Computed values

| crystal | system | method | remark | lg of the substrate-to-substrate uptake rate ratio, Mo(110) divided by Si$_3$N$_4$, T = 250 °C |
|---|---|---|---|---|
| bare Mo(110) versus amorphous Si3N4 with 4.3 NH2 and 4.3 NH per nm² | initial uptake of MoO2Cl2 after the inhibitor CF3COOH (100 Pa; a layer with a one-molecule gap in each cell wherever it stays), precursor at 10 Pa | transition-state theory on r²SCAN+rVV10 (no better than guessing on published processes) | this method missed its lab check on sticking probabilities; first steps on ideal surfaces, not a film's selectivity; one patch of a glass that a learned potential made; the slab has a lower form; this approach missed its lab check on selectivity; uptake on Mo(110) is rough; uptake on Si3N4 may be too high | 6.3 |